CuGa2PtSr [I-4m2] by HSE => lowest ω_opt(Γ) (< 0 if imaginary) 19.09 cm^-1
CsNbO3 [P4mm] by GGA-PBEsol => static dielectric constant ε0 30